polar orthorhombic ZrO2 (space group 29) with cation-site Sr at 6.25% and compensating O vacancies on 3.12% of the O sublattice, (111) layer under equibiaxial strain of 0%, one Zr30Sr2O62 special quasi-random cell, domain-wall-free switching through Pbcm with oxygen displaced across the cation layers by r²SCAN (remark: the same calculation in r2SCAN+rVV10 missed its lab check; real films switch at far lower fields) => intrinsic Ec from the steepest slope of the path (forward) 16.5 MV/cm, intrinsic switching field from the maximum slope of the energy path, backward 15.5 MV/cm